Task: estimate the DFT-r2SCAN result for monoclinic Ca2RhSnGe (C2/m, #12).
Answer: Ca 3d PDOS at EF (states/eV/Ca atom) 0.34, Rh 4d PDOS at EF (states/eV/Rh atom) 0.58, Sn 5s PDOS at EF (states/eV/Sn atom) 0.041, Sn 5p PDOS at EF (states/eV/Sn atom) 0.60, Ge 4s PDOS at EF (states/eV/Ge atom) 0.021 and Ge 4p PDOS at EF (states/eV/Ge atom) 0.48

Task: estimate the DFT-r2SCAN result for monoclinic Ta4Nb5Rh2 (C2/m, #12).
Answer: Ta 5d PDOS at EF (states/eV/Ta atom) 0.52, Nb 4d PDOS at EF (states/eV/Nb atom) 0.55 and Rh 4d PDOS at EF (states/eV/Rh atom) 0.35

Task: estimate the r²SCAN+rVV10 result for cubic Pd4InSb12 (Im-3, #204).
Answer: Pd 4d PDOS at EF (states/eV/Pd atom) 0.38, In 5s PDOS at EF (states/eV/In atom) 0.040, In 5p PDOS at EF (states/eV/In atom) 0.54, Sb 5s PDOS at EF (states/eV/Sb atom) 0.11 and Sb 5p PDOS at EF (states/eV/Sb atom) 0.45

Q: What does DFT-r2SCAN give for Sc4Ru3Si (P4/mmm)?
A: The Sc 3d PDOS at EF (states/eV/Sc atom) is 0.42, the Ru 4d PDOS at EF (states/eV/Ru atom) is 0.34 and the Si 3p PDOS at EF (states/eV/Si atom) is 0.33.

Q: What does DFT-r2SCAN give for orthorhombic LaYCo2 (Amm2, #38)?
A: The La 5d PDOS at EF (states/eV/La atom) is 0.29, the La 4f PDOS at EF (states/eV/La atom) is 0.024, the Y 4d PDOS at EF (states/eV/Y atom) is 0.25 and the Co 3d PDOS at EF (states/eV/Co atom) is 0.16.

Task: estimate the DFT-r2SCAN result for monoclinic Ni4CuGe (C2/m, #12).
Answer: Ni 3d PDOS at EF (states/eV/Ni atom) 0.93, Cu 3d PDOS at EF (states/eV/Cu atom) 0.17, Ge 4s PDOS at EF (states/eV/Ge atom) 0.094 and Ge 4p PDOS at EF (states/eV/Ge atom) 0.22

Q: What does DFT-r2SCAN give for Ni5RhZn6 (Cmmm)?
A: The Ni 3d PDOS at EF (states/eV/Ni atom) is 0.51, the Rh 4d PDOS at EF (states/eV/Rh atom) is 0.36 and the Zn 3d PDOS at EF (states/eV/Zn atom) is 0.010.

Q: What does r²SCAN+rVV10 give for rhombohedral La8Bi4AsTe3 (R-3m, #166)?
A: The Te 5s PDOS at EF (states/eV/Te atom) is 0.004 and the Te 5p PDOS at EF (states/eV/Te atom) is 0.059.